Compound  Symmetry  Theory  Energy of mixing from HfSi and HfGe in the Fm-3m structure [meV/atom]
Hf4Si3Ge  Pm-3m  RPA@r2SCAN  -9.923